- otherwise H-passivated Si(110) surface, reaction Si2H6(g) → Si2H5* + H* (dissociative adsorption) at two bonded surface atoms (bare Ge and bare Ge), 1.25 nm² cell: r2SCAN+rVV10 Si-Ge internuclear distance across the new bond in the optimized product structure 2.40 angstrom, H-Ge internuclear distance across the new bond in the optimized product structure 1.54 angstrom